DFT results

compound & symmetry & case & method & result & expt. \\
\hline
GaInP2 & P3m1 & at 1.5 GPa & hybrid DFT (HSE06) & computed energy band gap 1.55 eV & Ga0.5In0.5P (alloy, F-43m) at ambient pressure: band gap 1.9 eV (298 K, direct, random alloy (disordered Ga/In)) \\
Y3Fe2Zn & P4/mmm & - & DFT (r2SCAN) & density of states within about 0.2 eV of the Fermi energy 0.946 states/eV per atom; spin polarization around the Fermi energy -27.23 %; highest spin magnetic moment among all atomic sites 2.779 Bohr magnetons & - \\